*H2O2 → *OOH + *H over Co(0001) was studied in harmonic transition-state theory on optB88-vdW//rev-vdW-DF2 (remark: the same calculation in rev-vdW-DF2 missed its lab check on barriers; only an estimate, as no saddle converged; a reactant or product has no intact minimum; further bonds break past the saddle), where its log10 of the forward rate constant in s⁻¹ at 200 °C equals 6.7, its log10 of the forward rate constant in s⁻¹ at 300 °C equals 7.8, its log10 of the forward rate constant in s⁻¹ at 400 °C equals 8.6 and its log10 of the probability of reaction per surface impingement from the gas at 300 °C equals -2.5.

An ordered monolayer of the phosphonic acid C10H6F17O3P (R-PO(OH)2 → RPO3H* + H*, R = 1H,1H,2H,2H-perfluorodecyl, H* on a surface anion) on bare (100)-oriented MgO surface was studied in BEEF-vdW on rev-vdW-DF2 geometries (remark: this kind of calculation missed its lab check; at one density or more, protons moved, so the layer isn't quite the equation's product; at one density or more, the molecules pull a cation off the surface, and may etch it), where its packing density with the lowest energy per molecule among 2.84, 3.25 and 3.79 equals 3.79 molecules/nm².

Within PBEsol on r2SCAN geometries, diffusion of interstitial Os in MoSi2 (molybdenum disilicide) (I4/mmm, No. 139) (remark: not checked against measurements; may not be converged with the cell's size) is found to have a dissolution energy of Os at the rate-limiting saddle point (reference: bulk osmium) of 8.60 eV.

The etch step (*N)2(*NH)SiBr + HF(g) + H2O(g) → (*N)2(*NH)SiF + HBr(g) + H2O(g) (HF replacing Br, with H2O as the proton's relay) on β-phase Si3N4 (0001) surface functionalized with NH2 at 6.0 groups/nm² and NH at 6.0 groups/nm² (cell area 1.50 nm²) was studied in HSE06-D3(BJ)//r2SCAN+rVV10 with a ωB97M-V cluster correction (remark: not checked against measurements; a proton is already shared or passed in the adsorbed state), where its E_coads (both molecules before reaction, negative when bound) equals -1.25 eV.

Within HISS, Al_Hf–Vac_O in monoclinic hafnium oxide (P21/c, No. 14) (O site in a shell of 3 Hf, mean radius 2.08 Å, charge states 0 and -1 with net moments of 1 μB and 0 μB respectively, the -1 state being metastable) (remark: this method missed its lab check) is found to have an ε(0/-1) − E_v of 5.57 eV and an E_c − ε(0/-1) of 1.01 eV.

gaseous Ru(C2H4)(CO) (name: carbonyl(ethylene)ruthenium) was studied in binary-encounter-Bethe (BEB) theory on G0W0 levels//ωB97X-D3(BJ) (remark: not checked against measurements; a ground state's spin is unsure), where its maximum total electron-impact ionization cross section equals 17.1 Å² and its electron energy at the ionization cross section maximum equals 72 eV.

Within r2SCAN ΔSCF on r2SCAN+rVV10 geometries, an N atom (bonded to 2 C and Hf, and to Ta of the surface; N-C 1.47 Å, N-Hf 2.12 Å, N-surface Ta 2.35 Å) of intact adsorbed Hf(NMe2)4 on distorted cubic TaN(100) without adsorbates (adsorbed at a surface density of 0.65 × 10¹⁴ per cm²) (remark: not checked against measurements; the thin slab distorts; the surface is metastable, as it has a lower form; the slab is probably too thin, so it may be 0.4 eV off; the hole is probably overscreened in this small cell) is found to have a work-function-corrected N 1s BE shift (adsorbate-free surface Φ added) relative to N bonded to 2 C and Hf in gas-phase TDMAHf of 0.26 eV and a final-state (screening) part of the N 1s shift (relative to N bonded to 2 C and Hf in gaseous Hf(NMe2)4, after adding the adsorbate-free surface's work function) of -1.96 eV.

Within PBEsol on r2SCAN+rVV10 geometries, a short-circuited Ru(0001)/Hf0.5Zr0.5O2(111)/Ru(0001) capacitor with a polar Pca2_1 film (6 cation planes thick, ordered alloy, hcp Ru strained to fit the film, abrupt single-domain model, polarization counted from cubic fluorite, with Sn in place of all the outermost cations at its top interface, polarized away from the top interface) (remark: the same calculation in HSE06 missed its lab check; the film became distorted at an interface) is found to have an electron Schottky barrier height with polarization pointing away from the interface of 2.18 eV, an electron barrier height for polarization directed toward the interface of 1.82 eV, a p-type Schottky barrier with polarisation pointing away from the interface of 1.78 eV and a hole injection barrier at the electrode to which the polarization points of 2.14 eV.

A surface Zn atom (bonded to 3 O, and to Cl of the adsorbate; 1.3 Å below the adsorbate-free surface's top heavy atom) beside reacted Si2Cl6 (split into Cl5Si2 (on O) and Cl (on Zn)) on hydroxylated (0001) surface of wurtzite ZnO with 5.6 bridging OH groups per nm² (adsorbed at a surface density of 0.92 × 10¹⁴ per cm²) was studied in r2SCAN ΔSCF on r2SCAN+rVV10 geometries (remark: its lab check passed, but had no case like this; the slab has an unscreened polarization field; the slab's own field lowers the top's lines by roughly 0.2 eV against the substrate's; its calibration, in a metal, may not carry over; other products may be lower), where its Zn 2p3/2 binding energy (referenced to the vacuum level of the adsorbate-free surface, calibrated to one measured line) equals 1024.42 eV.

An H atom (neighbours Ga at 1.63 Å (which has 4 O), In at 2.06 Å (5 O); nearest O at 2.39 and 2.68 Å) at an O vacancy with one H 2.9 Å away (charge -1; as H on metal; the missing O was bonded to 2 In and 2 Ga; the metals nearest to the vacant site are Zn at 0.9 Å, In at 2.2 Å, In at 2.4 Å, Ga at 2.6 Å and Zn at 3.4 Å) in amorphous oxide with a metal composition of In:Ga:Zn = 2:3:1 was studied in HSE06 on r2SCAN geometries (remark: such values missed their lab check, which had only other elements; a learned potential made the glass; metals trap two of the electrons, and in HSE06 such forms are almost never as stable as charge +1), where its ²H NMR quadrupolar coupling parameter C_Q equals 0.058 MHz and its electric-field-gradient (EFG) asymmetry η equals 0.41.

Within PBE0-D3(BJ)/SMD//B3LYP-D4, the H3PO4-assisted Si(NH2)3-NH2 + H2O reaction (aqueous Si–N cleavage, silicon nitride cluster model) (3 additional explicit water molecules, 1 M etchant, associative mechanism) (remark: this method missed its lab check; ωB97M-V's Si-N barriers are far below those from measured etch rates) is found to have an activation free energy at 25 °C (largest rise from the reactants or any earlier minimum) of 33.9 kJ mol⁻¹ and a log10 of the Eyring rate constant per bond (s⁻¹) at 25 °C and 1 M etchant of 6.9.

Within r2SCAN+rVV10, O3 on clean ZrN(100) (coverage 0.73 × 10¹⁴ cm⁻², molecular state) (remark: the program warned about an electronic state; at best metastable, as a reacted form is lower in r2SCAN+rVV10) is found to have a shortest bond from adsorbate O to surface Zr of 2.26 Å and a largest Δr(O–O) upon adsorption of 0.201 Å.